First-principles data

We ran HSE06 on r2SCAN geometries on a Zn atom (bonded to 4 O; 3.39 Å from the defect) at interstitial H (charge +1; as a hydroxyl; nearest metals Ga at 2.3 Å, Zn at 2.6 Å, In at 2.6 Å, Zn at 3.1 Å and Zn at 3.4 Å) in a-InGaZnO4 (low density, 5.24 g/cc) (remark: such values missed their lab check; a learned potential made the glass) and found that its C_Q (e²qQ/h) of ⁶⁷Zn is 26.0 MHz.